DFT (PBEsol) run on MnNi₅P (P4/mmm, #123) finished: formation enthalpy = -0.32 eV atom⁻¹
HSE06 hybrid DFT run on CuGeF₄ (C2/c, #15), at 3 GPa finished: highest spin moment of any atom = 0.824 Bohr magnetons